First-principles data

We ran r2SCAN+rVV10 on TlCuTe in No. 187 and found that its abs. cross section per particle volume (small sphere in water, 400–700 nm) is 5.3 μm²/μm³ and its abs. cross section per particle volume (small sphere in water, 700–1350 nm) is 0.37 μm²/μm³.